Calculated properties

DFT (LDA) run on rock salt-type GaN:Lu (16.7% of cations), stress-free, one quasi-random Ga40Lu8N48 cell (remark: the same calculation in HSE06 missed its lab check) finished: calculated band gap Eg (counting any defect levels) = 0.90 eV
DD-PBE0 on r2SCAN+rVV10 geometries run on Al-doped, O-deficient anatase TiO2 (4 Al_Ti + 2 V_O in 12 f.u.), lowest arrangement found, stress-free, space group C2/c (remark: not checked against measurements) finished: calculated band gap Eg = 5.15 eV
rev-vdW-DF2 run on monolayer MoSe2 capped with one layer of H-WSTe (inner S, central W, outer Te) in the AbA CbC arrangement, sites lettered from the bottom, anions in capitals, strained to a common lattice (remark: not checked against measurements) finished: calculated band gap Eg = 0.62 eV
DFT (LDA) run on ZrO2:Ba (Pca2₁, 3.12% cation-site substitution, 1.56% of O sites vacant for charge balance), (111) film at 0% biaxial strain, one quasi-random Zr31BaO63 cell (remark: not checked against measurements) finished: calculated band gap Eg (counting any defect levels) = 3.70 eV
DFT (LDA) run on P42/nmc tetragonal Hf0.5Zr0.5O2 containing 3.12% indium and 3.12% tantalum on the metal sites, stress-free, one quasi-random Hf15Zr15InTaO64 cell (remark: not checked against measurements) finished: calculated band gap Eg (counting any defect levels) = 3.92 eV
HSE06 on r2SCAN+rVV10 geometries run on antipolar orthorhombic (Pbca) Hf0.5Zr0.5O2 with Lu on 6.25% of the cation sites and compensating vacancies on 1.56% of the O sites, stress-free, one quasi-random Hf15Zr15Lu2O63 cell (remark: not checked against measurements) finished: calculated band gap Eg (counting any defect levels) = 5.04 eV
HSE06 on r2SCAN+rVV10 geometries run on layered hexagonal (held flat) AlN with B on 16.7% of the cation sites, with the dopants filling whole columns along c, stress-free, Al40B8N48 cell (remark: this method missed its lab check) finished: calculated band gap Eg (counting any defect levels) = 3.59 eV
hybrid DFT (HSE06) run on tetragonal (P42/nmc) ZrO2 with Ce on 6.25% of the cation sites, the dopants occupying adjacent cation planes in turn, normal to the b axis of the polar phase, stress-free, Zr30Ce2O64 cell (remark: not checked against measurements) finished: calculated band gap Eg (counting any defect levels) = 4.36 eV
hybrid DFT (HSE06) run on wurtzite GaN with Ca on 16.7% of the cation sites and Ta on 8.33% of the cation sites, stress-free, one quasi-random Ga36Ca8Ta4N48 cell (remark: this method missed its lab check) finished: calculated band gap Eg (counting any defect levels) = 2.55 eV
r2SCAN+rVV10 run on 180° ferroelectric domain wall on (100) in tetragonal PbTiO3, at +2% biaxial strain across the polar axis (remark: not checked against measurements) finished: calculated band gap Eg (of a single domain, on the supercell's k-mesh) = 2.02 eV, calculated band gap Eg (with the walls, on the supercell's k-mesh) = 2.21 eV, valence-band offset relative to a single domain = -0.04 eV, change in conduction band minimum from the single-domain value = 0.15 eV
HSE06 on r2SCAN+rVV10 geometries run on HfO2:Fe (Pca2₁, 18.8% cation-site substitution, 4.69% of O sites vacant for charge balance), stress-free, one quasi-random Hf26Fe6O61 cell, uniform polarization reversal with the polar and spacer layers swapping roles (remark: an electronic state is unsure) finished: calculated band gap Eg (at the transition state) = 3.40 eV
DFT (PBEsol) run on monoclinic (P21/c) HfO2 with Al on 12.5% of the cation sites and compensating vacancies on 3.12% of the O sites, clamped to the polar phase's (111) plane at +2% biaxial strain, in its own lowest orientation, one quasi-random Hf28Al4O62 cell (remark: not checked against measurements; the monoclinic phase is strongly distorted) finished: calculated band gap Eg (counting any defect levels) = 3.86 eV